Relaxed structures from a DFT study of Ge on Ga's site at the As core of the 30° Shockley partial in GaAs (F-43m)

They can include metastable forms and reference structures, such as a clean host or a free molecule. Learned potentials proposed many of the starting structures, and made any amorphous part.

The defect in the dipole's cell (As288Ga287Ge, charge +1), relaxed in r2SCAN:
576
Lattice="21.4436 -19.6645 0.9696 20.3312 19.6645 -0.8532 0 0 16.0337" pbc="T T T"
As 12.495 9.406 -0.359
Ga 28.723 10.218 -0.287
As 17.2 6.137 -0.183
As 24.153 6.121 -0.152
Ga 19.523 6.944 -0.15
Ga 26.46 6.933 -0.206
As 19.492 9.396 -0.163
As 26.427 9.386 -0.21
Ga 14.831 10.216 -0.232
Ga 21.809 10.207 -0.157
As 14.856 12.675 -0.205
Ga 24.116 13.475 -0.15
As 21.917 2.851 -0.072
Ga 17.278 3.69 -0.118
Ga 24.223 3.669 -0.098
As 21.807 12.662 -0.122
Ga 17.189 13.488 -0.131
As 24.138 15.931 -0.074
Ga 22.031 0.4 0.044
As 17.252 15.943 -0.046
Ga 19.582 16.777 -0.019
As 12.974 -0.462 0.121
Ga 15.239 0.436 0.065
Ga 26.862 -2.859 0.236
Ga 12.984 -2.95 0.297
As 29.295 -6.937 0.401
As 31.644 -3.586 0.395
Ga 10.728 -6.32 0.468
Ga 31.624 -6.067 0.495
As 10.751 -3.904 0.471
As 8.39 -7.01 0.595
Ga 6.099 -2.908 0.719
Ga 34 -2.808 0.861
As 6.156 -0.43 0.865
Ga 3.908 0.444 0.973
As 41.225 -0.424 1.1
Ga 38.934 0.412 1.161
As 4.218 2.887 1.205
As 34.163 -0.366 1.279
Ga 6.57 3.701 1.263
As 6.632 6.153 1.368
Ga 34.489 3.745 1.506
As 34.526 6.188 1.536
Ga 8.976 6.932 1.558
Ga 11.329 10.256 1.618
As 9.567 -0.619 1.74
As 11.441 2.81 1.69
As 32.19 2.993 1.675
As 13.686 6.126 1.724
Ga 29.909 6.991 1.671
As 29.891 9.432 1.694
Ga 13.785 3.674 1.808
Ga 27.682 3.675 1.85
As 27.623 6.132 1.79
Ga 16.022 6.944 1.807
As 16.001 9.399 1.786
As 22.965 9.39 1.843
Ga 18.328 10.212 1.839
Ga 25.275 10.201 1.804
As 25.266 12.656 1.835
As 18.441 2.86 1.911
As 25.384 2.854 1.91
Ga 20.756 3.674 1.92
As 20.684 6.125 1.862
Ga 22.998 6.937 1.853
As 18.34 12.668 1.875
Ga 20.66 13.486 1.893
As 23.22 -0.42 2.047
As 30.043 -0.41 1.955
Ga 25.522 0.401 2.008
As 20.71 15.942 1.978
Ga 23.024 16.774 1.959
As 16.291 -0.419 2.11
Ge 11.758 0.383 2.054
Ga 18.593 0.413 2.067
As 18.73 -16.789 2.209
Ga 21.039 -15.956 2.176
As 21.045 -3.686 2.189
Ga 16.422 -2.874 2.215
Ga 23.358 -2.871 2.191
As 21.104 -13.502 2.251
Ga 16.497 -12.671 2.312
Ga 23.422 -12.682 2.261
As 16.502 -10.22 2.335
As 23.448 -10.226 2.289
Ga 18.81 -9.407 2.29
Ga 25.771 -9.412 2.332
As 18.79 -6.954 2.273
As 25.767 -6.956 2.306
Ga 21.102 -6.139 2.257
As 14.128 -3.714 2.305
As 28.053 -3.68 2.284
Ga 30.374 -2.822 2.321
Ga 14.159 -6.174 2.351
Ga 28.093 -6.135 2.378
Ga 9.57 -3.032 2.413
Ga 32.17 0.653 2.377
As 30.45 -10.258 2.484
Ga 11.876 -9.449 2.466
As 11.862 -7.002 2.495
As 32.794 -6.935 2.536
Ga 7.238 -6.201 2.615
As 7.255 -3.748 2.67
Ga 35.136 -6.15 2.757
As 35.191 -3.693 2.843
Ga 7.461 0.448 2.77
Ga 37.547 -2.89 2.937
As 2.834 -0.425 2.978
Ga 0.547 0.422 3.036
As 37.791 -0.437 3.147
Ga 35.508 0.365 3.244
As 7.789 2.847 3.261
As 35.617 2.855 3.46
Ga 10.159 3.58 3.634
As 10.168 6.065 3.589
Ga 33.379 6.985 3.56
As 12.495 9.405 3.65
Ga 31.084 3.844 3.689
As 31.05 6.26 3.679
Ga 12.495 6.934 3.704
Ga 28.737 10.218 3.718
As 28.842 2.859 3.842
As 17.195 6.13 3.828
Ga 26.467 6.945 3.8
As 19.493 9.395 3.845
As 26.433 9.397 3.798
Ga 14.829 10.221 3.778
As 14.848 12.682 3.806
As 14.942 2.864 3.858
As 21.921 2.854 3.935
Ga 17.274 3.681 3.898
Ga 24.225 3.67 3.909
As 24.162 6.124 3.854
Ga 19.52 6.942 3.859
Ga 21.811 10.21 3.851
As 21.818 12.667 3.885
Ga 17.18 13.488 3.882
Ga 24.131 13.485 3.857
As 24.181 15.946 3.93
Ga 22.067 0.404 4.043
Ga 28.914 0.378 3.98
As 17.234 15.944 3.974
Ga 19.561 16.775 3.995
As 19.77 -0.418 4.064
As 26.628 -0.423 4.057
Ga 15.089 0.428 4.072
As 22.182 -16.782 4.174
Ga 17.577 -15.964 4.231
Ga 24.507 -15.948 4.186
As 17.582 -3.691 4.218
As 24.531 -3.692 4.219
Ga 19.885 -2.869 4.184
As 12.742 -0.431 4.196
As 17.638 -13.505 4.299
As 24.581 -13.495 4.269
Ga 19.947 -12.683 4.264
Ga 26.909 -12.679 4.333
As 19.964 -10.226 4.292
Ga 22.28 -9.41 4.29
As 15.33 -6.966 4.342
As 22.265 -6.956 4.271
Ga 17.634 -6.146 4.279
Ga 24.586 -6.144 4.295
Ga 12.937 -2.913 4.286
Ga 26.85 -2.867 4.253
As 13.05 -10.243 4.438
As 26.949 -10.22 4.351
Ga 15.349 -9.417 4.352
As 29.299 -6.934 4.408
As 31.66 -3.584 4.399
Ga 29.283 -9.406 4.46
Ga 10.671 -6.156 4.488
Ga 31.63 -6.066 4.501
As 10.636 -3.668 4.508
As 8.383 -6.995 4.604
Ga 6.166 -2.903 4.725
As 6.411 -0.438 4.83
Ga 34.041 -2.846 4.854
Ga 4.08 0.42 4.943
Ga 32.256 0.648 4.86
As 41.154 -0.424 5.129
Ga 38.865 0.415 5.203
As 4.244 2.876 5.204
As 34.38 -0.432 5.274
Ga 6.585 3.688 5.27
As 6.644 6.145 5.365
Ga 34.511 3.75 5.484
As 34.534 6.191 5.544
As 32.228 2.973 5.638
Ga 8.986 6.928 5.557
Ga 11.328 10.258 5.625
As 11.387 2.797 5.722
As 13.68 6.119 5.737
Ga 29.904 7.001 5.71
As 29.889 9.44 5.714
Ga 13.731 3.66 5.825
Ga 27.673 3.68 5.828
As 27.618 6.137 5.799
Ga 16.015 6.941 5.817
As 16 9.397 5.792
Ga 18.328 10.209 5.846
Ga 25.271 10.194 5.814
As 25.256 12.645 5.85
As 30.243 -0.353 5.948
As 18.445 2.859 5.92
As 25.377 2.854 5.92
Ga 20.758 3.673 5.929
As 20.685 6.124 5.869
Ga 22.998 6.934 5.858
As 22.962 9.386 5.851
As 18.344 12.665 5.879
Ga 20.664 13.486 5.897
Ga 18.596 0.411 6.037
Ga 25.485 0.401 6.048
As 20.717 15.942 5.975
Ga 23.031 16.781 5.953
As 16.297 -0.421 6.058
As 23.193 -0.423 6.075
As 18.715 -16.786 6.222
Ga 21.029 -15.954 6.188
As 21.041 -3.687 6.205
Ga 16.415 -2.874 6.207
Ga 23.353 -2.873 6.204
As 21.099 -13.499 6.262
Ga 16.503 -12.668 6.319
Ga 23.417 -12.674 6.272
As 16.503 -10.218 6.348
As 23.448 -10.219 6.298
Ga 18.811 -9.406 6.302
Ga 25.774 -9.404 6.343
As 18.788 -6.952 6.288
As 25.775 -6.947 6.314
Ga 14.159 -6.164 6.343
Ga 21.1 -6.14 6.269
As 14.12 -3.703 6.282
As 28.076 -3.66 6.288
Ga 30.402 -2.785 6.319
Ga 11.588 0.404 6.284
Ga 11.876 -9.45 6.441
As 11.865 -7.006 6.438
Ga 28.104 -6.121 6.384
As 30.453 -10.262 6.487
As 32.791 -6.933 6.546
Ga 7.226 -6.218 6.635
Ga 9.516 -3.011 6.632
As 7.221 -3.776 6.716
Ga 35.131 -6.147 6.777
As 35.176 -3.689 6.879
As 2.869 -0.417 6.919
Ga 37.527 -2.878 6.958
Ga 0.578 0.422 6.993
Ga 7.338 0.445 6.957
As 37.707 -0.419 7.203
As 9.498 -0.616 7.26
Ga 35.411 0.443 7.334
As 7.753 2.86 7.291
As 35.6 2.901 7.481
Ga 10.138 3.615 7.637
As 10.155 6.089 7.607
Ga 33.372 6.99 7.567
Ga 31.087 3.725 7.675
As 31.07 6.179 7.677
Ga 12.49 6.941 7.711
As 12.496 9.411 7.657
Ga 28.722 10.219 7.73
As 28.814 2.883 7.839
As 17.199 6.136 7.835
Ga 26.459 6.933 7.811
As 26.427 9.385 7.807
Ga 14.832 10.218 7.785
As 14.857 12.677 7.812
Ga 29.001 0.438 7.913
As 14.952 2.857 7.856
As 21.916 2.851 7.946
Ga 17.267 3.688 7.901
Ga 24.222 3.669 7.919
As 24.153 6.121 7.865
Ga 19.522 6.944 7.867
As 19.491 9.395 7.854
Ga 21.808 10.207 7.86
As 21.806 12.661 7.895
Ga 17.189 13.489 7.885
Ga 24.114 13.475 7.867
As 24.136 15.931 7.942
As 26.7 -0.411 8.034
As 17.252 15.944 7.971
Ga 19.582 16.778 7.998
As 12.967 -0.458 8.141
As 19.721 -0.416 8.079
Ga 15.212 0.42 8.067
Ga 22.026 0.399 8.061
As 22.19 -16.782 8.173
Ga 17.577 -15.959 8.248
Ga 24.515 -15.951 8.184
As 17.56 -3.684 8.227
As 24.541 -3.684 8.226
Ga 19.867 -2.867 8.193
As 17.637 -13.501 8.311
As 24.585 -13.497 8.268
Ga 19.947 -12.681 8.276
Ga 26.917 -12.689 8.335
As 19.968 -10.225 8.302
Ga 22.283 -9.407 8.3
As 22.271 -6.953 8.279
Ga 17.619 -6.14 8.289
Ga 24.592 -6.138 8.302
Ga 12.982 -2.92 8.302
Ga 26.862 -2.859 8.253
As 13.028 -10.223 8.446
As 26.95 -10.227 8.357
Ga 15.336 -9.412 8.359
As 15.311 -6.957 8.35
As 29.295 -6.937 8.417
As 31.644 -3.586 8.411
Ga 29.283 -9.41 8.465
Ga 10.727 -6.311 8.487
Ga 31.624 -6.067 8.511
As 10.755 -3.899 8.494
As 8.391 -7.01 8.613
Ga 6.095 -2.901 8.738
Ga 34.001 -2.808 8.878
As 6.134 -0.426 8.883
Ga 3.897 0.446 8.987
As 41.225 -0.423 9.118
Ga 38.934 0.412 9.178
As 4.215 2.888 9.222
As 34.164 -0.366 9.296
Ga 6.572 3.695 9.285
As 6.634 6.15 9.386
Ga 34.489 3.745 9.522
As 34.526 6.188 9.553
Ga 8.977 6.938 9.573
Ga 11.329 10.258 9.635
As 11.428 2.814 9.695
As 32.191 2.993 9.692
As 13.692 6.136 9.739
Ga 29.909 6.992 9.688
As 29.891 9.433 9.71
As 9.579 -0.622 9.784
Ga 13.744 3.683 9.815
As 27.623 6.132 9.807
Ga 16.022 6.951 9.823
As 16.003 9.405 9.802
Ga 25.272 10.199 9.821
As 18.435 2.859 9.928
As 25.384 2.854 9.927
Ga 20.75 3.672 9.937
Ga 27.681 3.675 9.867
As 20.682 6.124 9.879
Ga 22.996 6.935 9.87
As 22.963 9.388 9.859
Ga 18.329 10.215 9.856
As 18.341 12.67 9.892
As 25.262 12.651 9.852
Ga 20.661 13.487 9.91
As 30.044 -0.41 9.971
Ga 25.519 0.401 10.025
As 20.71 15.943 9.995
Ga 23.023 16.774 9.976
As 16.275 -0.414 10.126
As 23.216 -0.42 10.064
Ga 11.76 0.401 10.079
Ga 18.576 0.411 10.084
As 18.729 -16.789 10.226
Ga 21.038 -15.956 10.193
As 21.042 -3.685 10.206
Ga 16.409 -2.867 10.232
Ga 23.356 -2.871 10.208
As 21.104 -13.501 10.268
Ga 16.496 -12.669 10.329
Ga 23.423 -12.682 10.278
As 23.448 -10.226 10.306
Ga 18.809 -9.405 10.308
Ga 25.772 -9.411 10.349
As 18.787 -6.951 10.29
As 25.767 -6.956 10.323
Ga 21.1 -6.137 10.274
As 14.116 -3.703 10.32
As 28.053 -3.681 10.301
Ga 30.374 -2.823 10.337
As 16.5 -10.217 10.352
Ga 14.154 -6.16 10.367
Ga 28.094 -6.136 10.394
Ga 9.551 -3.012 10.423
Ga 32.171 0.653 10.393
As 30.449 -10.254 10.5
Ga 11.875 -9.446 10.483
As 11.861 -7.001 10.511
As 32.794 -6.933 10.552
Ga 7.232 -6.205 10.631
As 7.249 -3.759 10.686
Ga 35.137 -6.148 10.774
Ga 7.49 0.418 10.765
As 35.192 -3.692 10.86
Ga 37.548 -2.889 10.955
As 2.832 -0.425 10.996
Ga 0.547 0.422 11.055
As 37.793 -0.437 11.165
Ga 35.509 0.365 11.262
As 7.791 2.831 11.274
As 35.617 2.855 11.477
Ga 10.159 3.598 11.61
As 10.164 6.078 11.609
Ga 33.379 6.986 11.577
Ga 31.084 3.845 11.706
As 31.05 6.26 11.696
Ga 12.493 6.938 11.715
As 12.496 9.409 11.667
Ga 28.736 10.218 11.735
As 17.193 6.129 11.843
Ga 26.467 6.944 11.817
As 26.432 9.397 11.814
Ga 14.829 10.224 11.794
As 14.848 12.684 11.824
As 14.93 2.859 11.861
As 28.842 2.859 11.858
Ga 17.259 3.677 11.911
Ga 24.223 3.669 11.925
As 24.161 6.123 11.871
Ga 19.517 6.941 11.876
As 19.492 9.395 11.861
Ga 21.81 10.21 11.868
As 21.817 12.666 11.902
Ga 17.181 13.49 11.899
Ga 24.13 13.485 11.873
As 24.18 15.945 11.947
Ga 28.914 0.378 11.996
As 21.919 2.853 11.95
As 17.235 15.945 11.992
Ga 19.563 16.776 12.013
As 19.761 -0.417 12.081
As 26.627 -0.424 12.073
Ga 15.062 0.417 12.099
Ga 22.06 0.403 12.06
As 22.181 -16.782 12.19
Ga 17.577 -15.964 12.248
Ga 24.506 -15.949 12.201
As 17.576 -3.688 12.233
As 24.531 -3.692 12.236
Ga 19.88 -2.868 12.201
As 12.738 -0.438 12.204
As 17.638 -13.505 12.315
As 24.581 -13.495 12.286
Ga 19.947 -12.683 12.281
Ga 26.911 -12.679 12.347
As 19.964 -10.226 12.308
Ga 22.28 -9.41 12.306
As 22.265 -6.955 12.287
Ga 17.63 -6.142 12.296
Ga 24.586 -6.144 12.311
Ga 12.938 -2.888 12.311
Ga 26.85 -2.868 12.269
As 26.949 -10.22 12.368
Ga 15.347 -9.412 12.369
As 15.325 -6.96 12.358
As 29.299 -6.934 12.426
As 31.661 -3.584 12.417
As 13.049 -10.242 12.454
Ga 29.284 -9.406 12.477
Ga 10.669 -6.151 12.501
Ga 31.63 -6.066 12.518
As 10.638 -3.667 12.511
As 8.383 -6.996 12.619
Ga 6.165 -2.904 12.736
As 6.415 -0.439 12.834
Ga 34.041 -2.846 12.871
Ga 32.256 0.648 12.877
Ga 4.087 0.418 12.957
As 41.156 -0.424 13.15
Ga 38.866 0.415 13.222
As 4.243 2.875 13.218
As 34.38 -0.432 13.292
Ga 6.584 3.685 13.267
As 6.643 6.142 13.381
Ga 34.511 3.75 13.501
As 34.534 6.191 13.561
Ga 8.982 6.93 13.573
Ga 11.329 10.257 13.643
As 11.388 2.797 13.716
As 32.228 2.973 13.655
Ga 29.904 7.001 13.726
As 29.889 9.44 13.731
Ga 13.729 3.663 13.826
Ga 27.673 3.68 13.845
As 13.68 6.12 13.75
As 27.618 6.137 13.815
Ga 16.016 6.941 13.83
As 16 9.397 13.808
Ga 25.271 10.194 13.83
As 18.442 2.859 13.931
As 25.377 2.854 13.936
Ga 20.756 3.672 13.944
As 20.684 6.123 13.886
Ga 22.998 6.934 13.875
As 22.962 9.386 13.867
Ga 18.329 10.21 13.862
As 25.257 12.646 13.866
As 18.345 12.665 13.896
Ga 20.665 13.486 13.914
As 30.243 -0.353 13.965
As 20.719 15.943 13.992
Ga 23.033 16.78 13.969
As 16.293 -0.42 14.079
As 23.193 -0.424 14.09
Ga 18.593 0.411 14.06
Ga 25.485 0.4 14.063
As 18.715 -16.786 14.239
Ga 21.029 -15.954 14.205
As 21.04 -3.687 14.22
Ga 16.415 -2.873 14.228
Ga 23.353 -2.873 14.22
As 21.099 -13.499 14.278
Ga 16.503 -12.668 14.335
Ga 23.417 -12.674 14.288
As 23.449 -10.219 14.314
Ga 18.811 -9.406 14.318
As 18.787 -6.952 14.303
As 25.775 -6.946 14.331
Ga 21.1 -6.14 14.285
As 14.119 -3.702 14.3
As 28.076 -3.66 14.305
Ga 30.402 -2.785 14.336
Ga 11.61 0.402 14.255
As 16.503 -10.217 14.363
Ga 25.774 -9.404 14.359
Ga 14.158 -6.163 14.365
Ga 28.104 -6.121 14.401
As 30.452 -10.26 14.509
Ga 11.876 -9.45 14.458
As 11.864 -7.006 14.452
As 32.791 -6.933 14.564
Ga 7.227 -6.218 14.649
Ga 9.523 -3.019 14.631
As 7.224 -3.774 14.73
Ga 35.131 -6.147 14.795
As 35.176 -3.689 14.896
As 2.879 -0.417 14.937
Ga 37.527 -2.878 14.976
Ga 0.584 0.421 15.013
Ga 7.344 0.439 14.96
As 9.52 -0.612 15.248
As 37.707 -0.419 15.22
As 7.741 2.856 15.301
Ga 35.411 0.443 15.352
As 35.6 2.901 15.498
Ga 10.118 3.603 15.61
As 10.157 6.079 15.629
Ga 33.372 6.989 15.584
Ga 31.087 3.725 15.692
As 31.07 6.178 15.694
Ga 12.492 6.935 15.724
Ga 29.001 0.438 15.929
As 14.958 2.862 15.864
As 28.814 2.883 15.856
As 26.7 -0.411 16.049
As 19.727 -0.417 16.095
As 22.192 -16.783 16.19
Ga 24.517 -15.952 16.199
As 17.565 -3.688 16.242
As 24.542 -3.684 16.242
Ga 19.872 -2.868 16.211
Ga 17.578 -15.959 16.264
As 17.637 -13.501 16.327
As 24.584 -13.498 16.285
Ga 19.947 -12.682 16.292
Ga 26.915 -12.689 16.348
As 19.968 -10.225 16.318
Ga 22.283 -9.408 16.316
As 22.272 -6.953 16.295
Ga 17.622 -6.143 16.306
Ga 24.592 -6.138 16.318
As 26.95 -10.227 16.374
Ga 15.337 -9.417 16.376
As 15.314 -6.962 16.367
As 13.028 -10.223 16.463
Ga 29.282 -9.41 16.484
